Simulation summary

We ran r2SCAN on SrTa2O6 (C2/m) and found that its strongest IR peak position is 525 cm⁻¹, its intensity of the strongest infrared line is 2171 km/mol, its total infrared absorption intensity is 8639 km/mol and its highest longitudinal-optic (LO) polar mode frequency is 887 cm⁻¹. We ran r2SCAN on 1H-CaAlSi (P-6m2) and found that its ω<sub>p</sub> is 4.3 eV, its rms Fermi velocity is 0.71 ×10⁶ m/s, its spin-summed density of states at the Fermi energy is 0.32 per eV per atom, its electron-phonon interaction constant λ<sub>el</sub>-ph is 0.85, its electron-phonon coupling parameter for transport is 0.78 and its phonon energy at 50% of the integrated transport EPC strength λ<sub>tr</sub> is 8.2 meV. When MgCr<sub>5</sub>S<sub>8</sub> (I-4m2) is calculated with r2SCAN, the one-dimensional rms displacement of Mg atoms at 298 K is 0.093 Å, the one-dimensional rms displacement of Cr atoms at 298 K is 0.082 Å and the one-dimensional rms displacement of S atoms at 298 K is 0.084 Å. We ran r2SCAN on WMoO<sub>6</sub> (R3m) and found that its closest Mo–O contact distance is 1.77 Å and its closest W–O contact distance is 1.78 Å.